First-principles data

At the PBEsol level, PtNiGe$_2$Si$_2$ in R$\bar{3}$m shows an enthalpy of formation of -0.35 eV per atom. At the RPA@r2SCAN level, Ag$_2$POF$_5$ in Imm2 (remark: doubtful: it includes the strain energy of another functional's geometry) shows an enthalpy of formation of -1.82 eV per atom.